fcc Cu Σ7(321)[1̄11] symmetric tilt GB with Ag solute, sitting substitutionally on Cu positions, solute excess counted as 4.18 solute atoms per nm²; PBEsol + Landauer transport (remark: the same calculation in r2SCAN missed its lab check on pure metals' clean boundaries; the solute changed the boundary's structure; may not be converged); specific resistance added to the clean boundary's: 0.029 fΩ m²; specific resistance: 0.184 fΩ m²; mean electron reflection probability: 17.4 %; Landauer conductance per area: 0.9458 ×10¹⁵ S/m²
W at the Σ5 (310)[001] symmetric tilt boundary in body-centred cubic Mo, sitting substitutionally on Mo positions, solute excess counted as 1.27 solute atoms per nm²; LAK + Landauer transport (remark: the same calculation in r2SCAN missed its lab check on pure metals' clean boundaries; the solute hardly binds there; the solute's site lies off the boundary plane; may not be converged); specific resistance added to the clean boundary's: 0.007 fΩ m²; specific resistance: 0.710 fΩ m²; mean electron reflection probability: 45.6 %; Landauer conductance per area: 0.6430 ×10¹⁵ S/m²